Relaxed structures from a DFT study of Ag on Si's site at the 90° Shockley partial in Si (Fd-3m)

They can include metastable forms and reference structures, such as a clean host or a free molecule. Learned potentials proposed many of the starting structures, and made any amorphous part.

The defect in the dipole's cell (AgSi575, charge +1, net moment 0.5 μB), relaxed in r2SCAN:
576
Lattice="18.8602 -18.9094 0.0129 21.0645 18.9094 -0.0214 0 0 15.3992" pbc="T T T"
Si 19.633 -16.15 0.016
Si 21.824 -15.348 0.017
Si 15.052 -13.018 0.009
Si 21.734 -12.988 0.011
Si 17.276 -12.215 0.012
Si 23.921 -12.157 0.01
Si 10.546 -9.873 0.012
Si 17.255 -9.846 0.009
Si 23.903 -9.812 0.006
Si 19.483 -9.057 0.008
Si 19.523 -6.694 0.008
Si 26.144 -6.683 0
Si 8.262 -5.885 0.007
Si 15.07 -5.902 0.002
Si 21.752 -5.901 0.004
Si 28.358 -5.909 0.023
Si 34.84 -3.679 0.017
Si 28.432 -3.557 0.037
Si 15.171 -3.535 0.001
Si 21.867 -3.541 0.003
Si 3.684 -2.756 0.019
Si 17.445 -2.761 0.001
Si 17.742 -0.41 0.01
Si 1.082 0.396 0.03
Si 20.257 2.744 0.002
Si 33.968 2.657 0
Si 7.336 2.791 0
Si 13.741 2.892 0.014
Si 29.292 3.436 0.036
Si 22.504 3.541 0
Si 36.185 3.522 -0.003
Si 15.95 3.602 0.004
Si 29.347 5.84 0.017
Si 16.013 5.937 0.008
Si 22.615 5.901 0
Si 31.597 6.63 -0.003
Si 18.225 6.702 0.001
Si 24.857 6.68 0.001
Si 18.251 9.048 0.005
Si 24.892 9.047 0
Si 11.642 9.066 -0.011
Si 13.848 9.828 0.023
Si 20.458 9.844 -0.003
Si 27.126 9.831 0.009
Si 20.427 12.2 -0.002
Si 27.105 12.207 -0.002
Si 16.036 12.905 0.002
Si 22.635 12.994 -0.006
Si 22.54 15.354 -0.007
Si 18.121 16.127 -0.005
Si 3.347 -0.397 0.081
Si 7.629 0.427 0.071
Si 13.827 12.162 0.057
Si 30.641 -2.791 0.185
Si 13.347 0.609 0.26
Si 31.279 -0.573 0.815
Si 11.133 0.615 1.253
Si 11.723 -3.428 1.803
Si 33.434 -0.643 1.769
Si 10.574 2.866 1.758
Si 16.306 -16.153 1.934
Si 18.511 -15.35 1.939
Si 18.413 -12.992 1.934
Si 25.02 -12.957 1.92
Si 13.888 -12.265 1.934
Si 20.623 -12.2 1.933
Si 13.89 -9.87 1.926
Si 20.595 -9.842 1.93
Si 27.188 -9.815 1.905
Si 16.129 -9.068 1.935
Si 29.406 -9.091 1.925
Si 9.43 -9.045 1.938
Si 22.805 -9.042 1.931
Si 29.409 -6.77 1.933
Si 16.168 -6.691 1.937
Si 22.84 -6.689 1.929
Si 9.437 -6.639 1.927
Si 18.416 -5.911 1.933
Si 25.056 -5.904 1.923
Si 11.689 -5.828 1.866
Si 25.154 -3.552 1.924
Si 4.837 -3.533 1.947
Si 18.525 -3.546 1.936
Si 20.778 -2.754 1.924
Si 14.059 -2.705 1.905
Si 21.054 -0.402 1.907
Si 27.643 -0.424 1.877
Si 23.327 0.389 1.854
Si 37.706 0.397 1.917
Si 23.612 2.74 1.915
Si 4.071 2.762 1.932
Si 16.963 2.751 1.933
Si 32.716 3.363 1.924
Si 19.189 3.54 1.928
Si 25.899 3.494 1.915
Si 6.224 3.608 1.903
Si 12.708 3.728 1.918
Si 32.714 5.784 1.917
Si 19.296 5.895 1.927
Si 25.98 5.871 1.917
Si 12.731 6.036 1.929
Si 14.946 6.736 1.932
Si 21.518 6.694 1.923
Si 8.34 6.77 1.86
Si 28.263 9.036 1.933
Si 14.952 9.065 1.944
Si 21.556 9.055 1.925
Si 17.158 9.83 1.934
Si 23.78 9.847 1.922
Si 17.129 12.169 1.94
Si 23.758 12.212 1.922
Si 19.316 12.982 1.925
Si 25.981 13.01 1.923
Si 19.221 15.334 1.922
Si 21.405 16.142 1.918
Si 21.08 18.501 1.925
Si 31.604 -6.009 2.025
Si 33.787 -2.939 1.961
Si 27.371 -2.779 1.954
Si 7.061 -2.707 1.954
Si 14.528 -0.376 2.006
Si 4.478 0.414 2
Si 16.746 0.396 1.956
Si 30.368 2.638 2.013
Si 28.239 6.637 1.956
Si 31.595 -3.683 2.102
Si 6.79 -0.34 2.106
Si 29.83 0.335 2.367
Si 11.233 -0.343 3.461
Si 34.317 0.339 3.735
Si 9.465 3.683 3.693
Si 26.089 -9.067 3.837
Si 12.775 -9.035 3.843
Si 26.098 -6.738 3.848
Si 12.795 -6.635 3.821
Si 21.856 -3.549 3.847
Si 24.082 -2.757 3.843
Si 10.662 -2.651 3.751
Si 24.304 -0.402 3.816
Si 36.605 -0.42 3.813
Si 1.099 0.404 3.85
Si 26.524 0.369 3.764
Si 20.267 2.744 3.85
Si 33.984 2.7 3.826
Si 13.681 2.781 3.825
Si 22.513 3.539 3.838
Si 36.206 3.53 3.834
Si 22.624 5.904 3.842
Si 9.446 6.008 3.763
Si 31.604 6.63 3.847
Si 24.868 6.688 3.837
Si 24.909 9.064 3.841
Si 27.147 9.867 3.848
Si 20.419 12.191 3.85
Si 27.148 12.258 3.842
Si 22.625 12.985 3.845
Si 22.524 15.343 3.843
Si 19.636 -16.146 3.866
Si 21.826 -15.344 3.868
Si 15.06 -13.013 3.855
Si 21.727 -12.992 3.859
Si 17.283 -12.216 3.858
Si 23.922 -12.194 3.855
Si 10.547 -9.875 3.858
Si 17.261 -9.85 3.856
Si 23.889 -9.849 3.853
Si 19.486 -9.062 3.855
Si 19.524 -6.701 3.854
Si 28.313 -6.034 3.853
Si 15.056 -5.874 3.86
Si 21.748 -5.905 3.852
Si 8.326 -5.804 3.861
Si 28.34 -3.726 3.863
Si 34.843 -3.641 3.906
Si 15.131 -3.497 3.866
Si 8.314 -3.389 3.852
Si 3.66 -2.764 3.863
Si 17.425 -2.747 3.862
Si 3.332 -0.404 3.87
Si 17.723 -0.397 3.916
Si 13.431 0.423 3.899
Si 19.993 0.391 3.863
Si 26.982 2.701 3.868
Si 7.29 2.893 3.855
Si 15.897 3.55 3.853
Si 29.35 5.827 3.905
Si 15.989 5.902 3.856
Si 18.207 6.677 3.851
Si 11.64 6.772 3.85
Si 18.241 9.026 3.854
Si 11.638 9.092 3.858
Si 13.858 9.812 3.879
Si 20.447 9.833 3.85
Si 13.848 12.134 3.913
Si 16.035 12.932 3.876
Si 18.125 16.138 3.85
Si 30.474 -2.861 4.03
Si 29.316 3.43 3.958
Si 7.7 0.603 4.122
Si 29.894 -0.616 4.561
Si 9.905 0.605 5.121
Si 27.681 -0.611 5.531
Si 10.441 2.851 5.626
Si 11.714 -3.437 5.736
Si 33.43 -0.437 5.734
Si 37.718 0.397 5.728
Si 8.353 6.749 5.713
Si 16.294 -16.156 5.788
Si 18.503 -15.358 5.792
Si 18.407 -12.998 5.788
Si 25.017 -12.944 5.794
Si 13.936 -12.209 5.78
Si 20.617 -12.21 5.787
Si 20.585 -9.852 5.784
Si 13.914 -9.833 5.767
Si 27.193 -9.827 5.759
Si 16.149 -9.051 5.779
Si 22.793 -9.061 5.777
Si 29.4 -9.064 5.792
Si 9.43 -9.048 5.783
Si 16.182 -6.683 5.775
Si 22.819 -6.713 5.779
Si 29.401 -6.741 5.801
Si 9.437 -6.647 5.782
Si 31.608 -6.003 5.843
Si 18.427 -5.908 5.778
Si 25.029 -5.943 5.773
Si 11.684 -5.834 5.76
Si 25.092 -3.607 5.775
Si 4.821 -3.546 5.779
Si 18.537 -3.549 5.776
Si 27.299 -2.896 5.766
Si 20.786 -2.754 5.775
Si 33.714 -2.803 5.789
Si 7.032 -2.708 5.769
Si 14.022 -2.699 5.815
Si 21.061 -0.403 5.781
Si 4.314 0.407 5.825
Si 16.591 0.402 5.843
Si 23.293 0.404 5.756
Si 16.949 2.746 5.781
Si 4.071 2.773 5.782
Si 23.592 2.755 5.771
Si 19.183 3.53 5.772
Si 25.862 3.533 5.765
Si 32.855 3.506 5.78
Si 6.231 3.629 5.799
Si 12.655 3.582 5.753
Si 12.699 5.928 5.762
Si 19.294 5.889 5.774
Si 25.966 5.899 5.768
Si 32.78 5.88 5.769
Si 14.914 6.69 5.783
Si 21.518 6.685 5.768
Si 28.219 6.678 5.792
Si 14.938 9.029 5.8
Si 21.556 9.047 5.771
Si 28.255 9.06 5.777
Si 17.15 9.8 5.78
Si 23.779 9.837 5.767
Si 17.133 12.14 5.783
Si 23.754 12.202 5.767
Si 19.314 12.98 5.775
Si 25.974 13 5.766
Si 19.229 15.339 5.774
Si 21.415 16.145 5.772
Si 21.114 18.509 5.756
Si 31.584 -3.681 5.898
Si 6.524 -0.374 5.884
Si 14.268 -0.337 5.945
Si 30.629 2.685 5.867
Si 31.246 0.378 6.163
Si 9.813 -0.375 7.307
Si 26.736 0.345 7.517
Si 10.413 -2.682 7.594
Si 24.432 -0.404 7.628
Si 34.514 0.366 7.63
Si 27.009 2.704 7.65
Si 9.461 3.676 7.586
Si 9.438 6 7.64
Si 19.632 -16.15 7.721
Si 21.823 -15.349 7.72
Si 15.064 -13 7.712
Si 21.732 -12.99 7.713
Si 17.286 -12.205 7.715
Si 23.919 -12.161 7.711
Si 10.549 -9.865 7.711
Si 17.26 -9.839 7.71
Si 23.897 -9.818 7.707
Si 12.785 -9.054 7.694
Si 19.486 -9.054 7.709
Si 26.106 -9.036 7.684
Si 12.817 -6.669 7.672
Si 19.521 -6.692 7.709
Si 26.131 -6.695 7.699
Si 8.264 -5.883 7.706
Si 15.073 -5.899 7.703
Si 21.749 -5.902 7.706
Si 28.345 -5.928 7.721
Si 28.391 -3.583 7.726
Si 34.82 -3.643 7.685
Si 8.189 -3.51 7.696
Si 15.173 -3.533 7.702
Si 21.858 -3.542 7.707
Si 3.686 -2.756 7.722
Si 17.447 -2.76 7.703
Si 24.091 -2.75 7.697
Si 17.743 -0.41 7.712
Si 36.725 -0.415 7.673
Si 1.082 0.397 7.743
Si 19.983 0.392 7.693
Si 20.254 2.743 7.7
Si 34.006 2.702 7.713
Si 7.335 2.791 7.7
Si 13.741 2.891 7.714
Si 22.498 3.542 7.694
Si 29.316 3.455 7.707
Si 36.217 3.544 7.705
Si 15.95 3.6 7.705
Si 29.351 5.848 7.698
Si 16.013 5.936 7.709
Si 22.613 5.902 7.697
Si 31.604 6.643 7.691
Si 11.643 6.742 7.682
Si 18.226 6.698 7.701
Si 24.854 6.684 7.694
Si 18.254 9.042 7.705
Si 11.642 9.066 7.691
Si 24.891 9.051 7.696
Si 13.851 9.822 7.724
Si 20.459 9.843 7.698
Si 27.123 9.843 7.7
Si 20.429 12.201 7.699
Si 27.104 12.215 7.694
Si 16.029 12.931 7.691
Si 22.636 12.994 7.696
Si 22.542 15.354 7.697
Si 18.114 16.13 7.692
Si 3.348 -0.397 7.788
Si 7.629 0.428 7.771
Si 13.832 12.155 7.756
Si 30.606 -2.856 7.855
Si 13.349 0.609 7.961
Si 31.15 -0.608 8.332
Si 11.134 0.615 8.953
Si 33.334 -0.619 9.385
Si 11.723 -3.427 9.504
Si 27.584 -0.415 9.542
Si 10.574 2.866 9.458
Si 16.307 -16.154 9.647
Si 18.512 -15.35 9.647
Si 18.413 -12.992 9.639
Si 25.021 -12.956 9.621
Si 13.888 -12.261 9.635
Si 20.623 -12.2 9.636
Si 13.89 -9.867 9.627
Si 20.595 -9.842 9.632
Si 27.187 -9.814 9.606
Si 16.13 -9.067 9.637
Si 29.405 -9.089 9.627
Si 9.43 -9.041 9.637
Si 22.805 -9.041 9.632
Si 29.405 -6.766 9.634
Si 16.169 -6.689 9.639
Si 22.839 -6.689 9.631
Si 9.438 -6.637 9.627
Si 18.416 -5.91 9.636
Si 25.055 -5.903 9.623
Si 11.69 -5.826 9.567
Si 25.152 -3.551 9.624
Si 4.838 -3.533 9.649
Si 18.525 -3.545 9.64
Si 33.761 -2.909 9.625
Si 20.778 -2.754 9.63
Si 27.368 -2.772 9.649
Si 14.06 -2.704 9.606
Si 21.055 -0.401 9.616
Si 23.327 0.391 9.567
Si 37.69 0.395 9.633
Si 23.607 2.743 9.607
Si 4.072 2.762 9.634
Si 16.964 2.751 9.634
Si 32.716 3.378 9.625
Si 19.19 3.538 9.629
Si 25.889 3.503 9.591
Si 6.225 3.609 9.604
Si 12.709 3.728 9.619
Si 32.713 5.795 9.615
Si 19.297 5.893 9.627
Si 25.977 5.88 9.607
Si 12.731 6.036 9.629
Si 14.947 6.736 9.633
Si 21.519 6.693 9.623
Si 28.231 6.661 9.625
Si 8.34 6.771 9.561
Si 14.953 9.064 9.647
Si 21.558 9.054 9.625
Si 28.259 9.051 9.62
Si 17.158 9.831 9.626
Si 23.781 9.846 9.621
Si 17.127 12.172 9.623
Si 23.76 12.211 9.622
Si 19.315 12.983 9.624
Si 25.982 13.01 9.624
Si 19.215 15.336 9.618
Si 21.401 16.142 9.619
Si 21.071 18.5 9.637
Si 31.601 -6.014 9.718
Si 7.063 -2.707 9.655
Si 14.53 -0.376 9.708
Si 4.482 0.415 9.703
Si 16.749 0.396 9.659
Si 30.355 2.682 9.686
Si 31.588 -3.689 9.785
Si 6.793 -0.34 9.807
Si 29.767 0.378 9.902
Si 11.234 -0.343 11.16
Si 34.193 0.293 11.435
Si 9.466 3.683 11.393
Si 12.773 -9.037 11.544
Si 26.1 -9.049 11.537
Si 26.116 -6.714 11.548
Si 12.794 -6.636 11.522
Si 24.094 -2.753 11.548
Si 10.662 -2.651 11.452
Si 24.327 -0.399 11.526
Si 36.541 -0.43 11.51
Si 26.556 0.378 11.476
Si 26.954 2.723 11.548
Si 33.945 2.669 11.536
Si 13.682 2.78 11.525
Si 22.517 3.539 11.538
Si 36.177 3.509 11.539
Si 22.626 5.903 11.543
Si 9.446 6.009 11.463
Si 31.596 6.629 11.545
Si 18.208 6.679 11.55
Si 24.87 6.687 11.535
Si 18.241 9.029 11.549
Si 24.909 9.063 11.541
Si 20.448 9.833 11.549
Si 27.148 9.863 11.548
Si 20.418 12.19 11.548
Si 27.148 12.255 11.544
Si 22.625 12.983 11.545
Si 22.522 15.341 11.542
Si 18.115 16.138 11.545
Si 19.64 -16.145 11.57
Si 21.829 -15.341 11.569
Si 15.046 -13.03 11.557
Si 21.732 -12.987 11.561
Si 17.272 -12.225 11.561
Si 23.927 -12.186 11.556
Si 10.546 -9.874 11.558
Si 17.256 -9.857 11.557
Si 23.898 -9.838 11.553
Si 19.483 -9.065 11.556
Si 19.525 -6.702 11.555
Si 28.334 -5.994 11.554
Si 15.055 -5.875 11.561
Si 21.751 -5.904 11.554
Si 8.325 -5.806 11.561
Si 28.386 -3.67 11.56
Si 34.837 -3.65 11.562
Si 15.131 -3.497 11.568
Si 21.864 -3.547 11.552
Si 8.315 -3.39 11.553
Si 3.66 -2.766 11.564
Si 17.424 -2.747 11.564
Si 3.334 -0.405 11.571
Si 17.726 -0.397 11.62
Si 1.102 0.405 11.55
Si 13.431 0.422 11.599
Si 19.997 0.391 11.571
Si 20.269 2.744 11.551
Si 7.292 2.893 11.555
Si 15.899 3.55 11.554
Si 29.253 3.492 11.603
Si 15.99 5.902 11.557
Si 29.33 5.873 11.573
Si 11.64 6.773 11.55
Si 11.637 9.094 11.558
Si 13.855 9.817 11.579
Si 13.84 12.141 11.614
Si 16.03 12.925 11.556
Si 30.532 -2.794 11.711
Si 7.703 0.603 11.822
Si 30.022 -0.478 12.075
Si 9.907 0.606 12.822
Si 27.805 -0.564 13.216
Si 10.443 2.851 13.326
Si 11.712 -3.438 13.436
Si 37.694 0.388 13.411
Si 8.354 6.752 13.412
Si 21.101 18.507 13.445
Si 16.284 -16.164 13.486
Si 18.495 -15.361 13.491
Si 18.405 -13 13.487
Si 25.02 -12.942 13.494
Si 13.909 -12.24 13.48
Si 20.617 -12.207 13.486
Si 13.9 -9.854 13.467
Si 20.59 -9.848 13.483
Si 27.194 -9.823 13.458
Si 9.428 -9.053 13.485
Si 16.138 -9.064 13.479
Si 22.8 -9.051 13.477
Si 29.399 -9.058 13.491
Si 16.177 -6.692 13.475
Si 22.834 -6.7 13.479
Si 29.401 -6.734 13.501
Si 9.436 -6.65 13.482
Si 31.599 -5.982 13.545
Si 18.424 -5.913 13.478
Si 25.049 -5.92 13.474
Si 11.683 -5.836 13.46
Si 18.536 -3.552 13.477
Si 25.136 -3.578 13.475
Si 4.821 -3.549 13.479
Si 33.757 -2.894 13.497
Si 20.788 -2.755 13.476
Si 27.355 -2.847 13.472
Si 7.032 -2.709 13.469
Si 14.02 -2.699 13.515
Si 33.408 -0.593 13.461
Si 21.074 -0.404 13.486
Si 4.318 0.408 13.522
Si 16.589 0.402 13.543
Si 23.315 0.401 13.467
Si 16.951 2.746 13.482
Si 30.456 2.726 13.493
Si 4.075 2.773 13.481
Si 23.593 2.753 13.473
Si 32.767 3.43 13.477
Si 19.186 3.533 13.472
Si 25.86 3.533 13.47
Si 6.233 3.631 13.498
Si 12.656 3.583 13.452
Si 32.743 5.835 13.47
Si 12.7 5.928 13.461
Si 19.295 5.892 13.474
Si 25.964 5.898 13.471
Si 14.913 6.693 13.482
Si 21.521 6.685 13.469
Si 28.218 6.668 13.498
Si 14.936 9.033 13.499
Si 21.557 9.047 13.471
Si 28.254 9.054 13.481
Si 17.148 9.803 13.475
Si 23.781 9.834 13.468
Si 17.129 12.143 13.474
Si 23.754 12.2 13.467
Si 19.312 12.978 13.472
Si 25.975 12.995 13.467
Si 19.221 15.335 13.469
Si 21.408 16.144 13.467
Si 31.581 -3.652 13.607
Si 6.526 -0.374 13.582
Si 14.266 -0.338 13.645
Ag 31.183 0.421 13.978
Si 9.813 -0.375 15.007
Si 26.807 0.341 15.229
Si 10.412 -2.683 15.294
Si 24.476 -0.405 15.332
Si 34.486 0.319 15.324
Si 9.461 3.676 15.285
Si 9.438 6 15.339
Si 12.781 -9.061 15.394
Si 26.111 -9.027 15.383
Si 12.815 -6.673 15.371
Si 8.188 -3.511 15.396
Si 24.105 -2.747 15.394
Si 36.72 -0.421 15.361
Si 19.982 0.392 15.389
Si 26.999 2.705 15.364
Si 11.643 6.742 15.38
